Computed values

Within rev-vdW-DF2, SiH3SiH2 on Cl-precovered Mo(110) (5.3 Cl/nm²) (1.12 nm² cell) (remark: the layer rearranges into a higher form than its reference, and a lower one may exist; an adsorbate has partly split; an adsorbed state may be short-lived) is found to have a shortest bond from adsorbate Si to surface Mo of 2.53 Å, a shortest bond from adsorbate H to surface Mo of 1.85 Å, a longest Si-H bond length within the adsorbate of 1.85 Å and a Si-Si bond length within the adsorbate of 2.82 Å. Within rev-vdW-DF2, SiH3SiHSiH3 adsorbed on the (110) facet of Mo3Si with Si as the terminating layer (remark: an adsorbate has partly split) is found to have a shortest bond from adsorbate Si to surface Mo of 2.52 Å, a shortest bond from adsorbate Si to surface Si of 2.31 Å, a shortest bond from adsorbate H to surface Mo of 1.83 Å, a longest Si-H bond length within the adsorbate of 1.69 Å and a longest Si-Si bond length within the adsorbate of 2.70 Å.